DFT results

Calculations on NH2O⁻ attack in aqueous solution that breaks the Si–Si bond of SiH2-Si on a (100)-type edge of a ten-atom silicon cage passivated with hydrogen (3 additional explicit water molecules, 1 M etchant, associative mechanism) with ωB97M-V/SMD//B3LYP-D4 (remark: this method missed its lab check; no saddle was found, so a constrained structure stands in for it) yield an electronic energy of the third transition state (formation of the Si–O bond) with respect to the isolated reactants of -16.2 kJ/mol.